Q: What does r2SCAN give for Sc4TiN5 [I4/mmm]?
A: The net magnetization is 0.00 μB per atom.

Q: What does r2SCAN give for B$_8$Cd$_3$O$_{16}$Sr [P6$_3$, #173]?
A: The net magnetization is 0.00 μB per atom.

Q: What does r2SCAN give for AuCu$_{10}$Pd$_2$Sb$_2$Zn$_3$ [I4/mmm, #139]?
A: The net magnetization is 0.00 μB per atom.

Task: estimate the HSE06+D3 result for cesium sulfide (Cs$_2$S) [P6$_3$/mmc, #194].
Answer: net magnetization 0.00 μB per atom

Q: What does HSE06+D3 give for AtTl [Cmcm, #63]?
A: The net magnetization is 0.00 μB per atom.

Task: estimate the r2SCAN result for Ra5Hf12N18 [P-31m].
Answer: net magnetization 0.00 μB per atom

Q: What does r²SCAN+rVV10 give for Cs2GeSi [C2/c]?
A: The net magnetization is 0.00 μB per atom.

Q: What does r2SCAN give for calcium praseodymium aluminum oxide (CaPrAlO$_4$) [I4mm, #107] (remark: 4f moments left out)?
A: The net magnetization is 0.00 μB per atom.

Task: estimate the r2SCAN result for manganese rhodium selenide (Mn$_{11}$RhSe$_{12}$) [C2/m, #12].
Answer: net magnetization 0.17 μB per atom

Q: What does HSE06 give for magnesium vanadium oxide (MgVO$_2$) [Fd$\bar{3}$m, #227]?
A: The net magnetization is 0.00 μB per atom.

Task: estimate the r²SCAN+rVV10 result for As$_4$N$_4$Sn$_2$Th$_5$ [R$\bar{3}$m, #166].
Answer: net magnetization 0.00 μB per atom

Task: estimate the HSE06 result for monoclinic manganese(II) tungstate (MnWO4) [P2/c, no. 13].
Answer: net magnetization 0.00 μB per atom